{"compound": "CaAu3Ga4(101) surface", "space_group": "#123", "method": "r2SCAN+rVV10", "work function Φ [eV]": 3.66}
{"compound": "W2TeS3(01-13) surface", "space_group": "#156", "method": "r²SCAN", "remark": "may be polar", "surface energy γ [J m⁻²]": 0.87}
{"compound": "CsPaSc2As2Te2(0001) surface", "space_group": "#166", "method": "r²SCAN", "surface energy γ [J m⁻²]": 0.37}
{"compound": "quartz-type BPO4", "space_group": "P3121", "method": "r²SCAN", "G [GPa]": 89, "elastic modulus [GPa]": 204}
{"compound": "LiSr6La2V3O16", "space_group": "C2/m", "system": "(001) surface", "method": "r2SCAN+U", "energy of adsorption E_ad of H bound to an anion [eV]": -1.13}
{"compound": "LiHgZn2AlS5", "space_group": "#1", "method": "PBEsol with ACBN0's U's", "average p-shell U value of the most electronegative anion from the ACBN0 functional [eV]": 4.2}
{"compound": "Ga4GeSb2Se", "space_group": "#121", "method": "HSE06", "calculated electronic band gap [eV]": 0.72}
{"compound": "Li3CaYSiN4(221) surface", "space_group": "#12", "method": "r²SCAN", "valence band maximum below the vacuum level [eV]": 3.22}